crystal  symmetry  method  remark  energy of formation [eV/atom]
Cd4SSeTe2  P3m1  MS2  doubtful: it includes the strain energy of another functional's geometry  -0.46
MgKCsSe2  P-4m2, No. 115  r²SCAN  -  -1.03